crystal	system	functional	remark	mean E − E_VBM of the Sc d level in the CB [eV]	lowest energy of the scandium d level in the conduction band, referenced to the top of the valence band [eV]	top of the Sc d states in the conduction band, measured from the valence band maximum [eV]	degree of filling of the Sc d-derived band lying in the conduction band [%]	weight on the Sc site of the Sc d level in the CB [%]
InGaZnO4 (R3m) with Sc on 11.1% of the Ga sites (1.4×10²¹ cm⁻³)	crystal with Ga and Zn in separate layers, periodic array of neutral dopants, at the undoped r2SCAN lattice, no spin-orbit coupling	LAK on r²SCAN geometries	not checked against measurements	5.54	5.19	6.17	0.0	60
GaN (P63mc) with Sc on 6.25% of the Ga sites (2.7×10²¹ cm⁻³)	periodic array of neutral dopants, at the undoped r2SCAN lattice, no spin-orbit coupling	DFT-r2SCAN	not checked against measurements	5.20	4.52	6.85	0.0	50